Calculated properties

## β-Si3N4(0001) (NH2: 6.0/nm², NH: 6.0/nm²), reaction N-SiH2(NHtBu)* + H → N-SiH(NHtBu)* + H2 (hydrogen abstraction by a radical; following N-H* + SiH2(NHtBu)2 → N-SiH2(NHtBu)* + tBuNH2; the grafted Si is bonded to one NH of the surface), 1.50 nm² cell
rev-vdW-DF2//r2SCAN+rVV10 results
remark: not checked against measurements; no other adsorption site was searched
binding energy of the reactant to the surface (negative if bound): -0.16 eV

## the reaction Ru(hfac)2(CO)2(g) + 5 H2(g) + 6 O2(g) → Ru(s) + 6 CO2(g) + 6 CO(g) + 12 HF(g), hfac: hexafluoroacetylacetonate
ωB97M-V with measured sublimation enthalpies results
remark: this method missed its lab check
ΔH(298 K) of reaction: -27.40 eV

## N_O with added F near the a-Al2O3/a-InGaZnO4 interface, 6.5 Å into the amorphous InGaZnO4 from interface 1
HSE06 results
remark: one site in one model; the glass itself may hold the carrier; includes a wider rearrangement of the stack; its depth differs with its charge; this method missed its lab check
defect level (+2/-2) above E_V of a-InGaZnO4: 2.41 eV
defect level (+1/-2) above E_V of a-InGaZnO4: 2.41 eV

## interstitial H in amorphous In-Si oxide (In:Si = 5:1), 155-atom sample no. 3, Fermi level at the conduction band minimum, against ½H2
r2SCAN results
remark: a learned potential made the glass; the activation energy is too high, to judge by measurements on In-Ga-Zn oxides
E_form,min + E_mig (long-range), charge +1: 0.06 eV